r²SCAN predicts that trigonal CrCm<sub>6</sub>Si<sub>2</sub>S<sub>14</sub> in P3 has a net magnetisation of 0.00 μB per formula unit.
r²SCAN predicts that tetragonal Rb<sub>2</sub>NaCmF<sub>6</sub> in I4/m has a net magnetisation of 7 μB per formula unit and a μ_0M_s of 0.45 T.
r²SCAN predicts that tetragonal Na<sub>5</sub>Cm<sub>4</sub>Si<sub>4</sub>O<sub>16</sub>F in I-4 has a net magnetisation of 0.00 μB per formula unit.
r2SCAN+U predicts that cubic Ba<sub>2</sub>MnCmO<sub>6</sub> in Fm-3m has a net magnetisation of 9 μB per formula unit, a μ_0M_s of 0.74 T and a spin polarisation P(E<sub>F</sub>) of 100 %.
r2SCAN+U predicts that BaLaCuCmO5 in Cmmm has a net magnetisation of 0.00 μB per formula unit.
r²SCAN predicts that BaZnCm2O5 in I4/mcm has a net magnetisation of 0.00 μB per formula unit.
r2SCAN+rVV10 predicts that FrCuCmS3 in Cmcm has a net magnetisation of 6 μB per formula unit, a μ_0M_s of 0.43 T and a spin polarisation P(E<sub>F</sub>) of 100 %.
r2SCAN+U predicts that monoclinic Ba<sub>2</sub>NpCmO<sub>6</sub> in C2/m has a net magnetisation of 9 μB per formula unit and a μ_0M_s of 0.62 T.